Simulation summary

P4S10 in #2
functional: r2SCAN+D4
net magnetization: 0.00 μB per atom

Pb3Ti2O7 in #139
functional: r2SCAN+rVV10
formation energy from the elements: -2.32 eV per atom